First-principles data

We ran r2SCAN+rVV10 on rescaled rev-vdW-DF2 geometries on one O atom filling a single Si vacancy in the top atomic layer of the Si-terminated (110) facet of Mo3Si (O relaxes off the site) (remark: the same calculation in rev-vdW-DF2 missed its lab check on pure metals) and found that its incorporation energy of O in place of Si (vs. gaseous H2O less H2 for O, crystalline Si for the removed atom) is 1.53 eV and its energy of segregation from the corresponding site 3.2 Å deep to this site (negative if favorable) is -2.60 eV. We ran RPBE on rescaled rev-vdW-DF2 geometries on a single Sn-for-Si substitution in the terminating Co/Si plane of CoSi(100) (remark: the same calculation in rev-vdW-DF2 missed its lab check on pure metals; the clean slab may be magnetic) and found that its energy change on replacing one silicon atom with tin (source: solid α-tin, sink: solid silicon) is 0.36 eV.